crystal; space group; functional; remark; result
TiAs2O6ClF; No. 143; DFT (LDA); doubtful: it relaxed to a cell whose proportions differ from the given one's by over 8%; atomic volume 15 Å³ per atom
Zn2MgSSe2; No. 119; PBEsol on HSE06 bands with spin–orbit coupling; -; "directionally averaged electron mobility at 300 K 419.3 cm²/(V s); basal-plane electron mobility at 300 K 412.9 cm²/(V s); c-axis electron mobility μ_n (300 K) 432.0 cm²/(V s); μ_h (300 K, directional average) 35.26 cm²/(V s); hole mobility within the (001) plane at 300 K 37.31 cm²/(V s); hole mobility parallel to c at T = 300 K 31.15 cm²/(V s)"